DFT results

With transition-state theory on r²SCAN+rVV10, we obtain for the reaction O-H* + MoO2Cl2 → O-MoO2Cl* + HCl at a full inhibitor layer of 2,2,6,6-tetramethyl-3,5-heptanedione (enol) (bound by Hthd + OH* → C11H19O2* + H2O; 1.8 per nm²), less one molecule per cell, on amorphous Al2O3 film surface with an areal OH density of 7.2/nm² (1.11 nm² cell, gas at 10 Pa) (remark: not checked against measurements; one patch of a glass that a learned potential made; the slab has a lower form; with estimated vibrations) a log10 of the net turnover frequency in s⁻¹ at 250 °C, neglecting competing reactions of 4.2, a log10 of the net turnover frequency in s⁻¹ at 400 °C, neglecting competing reactions of 4.2 and a log10 of the net turnover frequency in s⁻¹ at 550 °C, neglecting competing reactions of 4.1.
With transition-state theory on optB88-vdW//r²SCAN+rVV10, we obtain for the reaction O-[C2H6ClSi]* + MoO2Cl2 → O-MoOCl2(O[C2H6ClSi])* at a full inhibitor layer of dichlorodimethylsilane (bound by SiMe2Cl2 + H* → SiC2H6Cl* + HCl; 2.8 per nm²) on amorphous SiO2 film surface with an areal OH density of 4.1/nm² (1.45 nm² cell, gas at 10 Pa) (remark: not checked against measurements; one patch of a glass that a learned potential made; the product can fall back, so it assumes a further step that takes 1 s; the slab has a lower form; with estimated vibrations) a log10 of the net turnover frequency in s⁻¹ at 250 °C, neglecting competing reactions of -11.2, a log10 of the net turnover frequency in s⁻¹ at 400 °C, neglecting competing reactions of -10.6 and a log10 of the net turnover frequency in s⁻¹ at 550 °C, neglecting competing reactions of -11.2.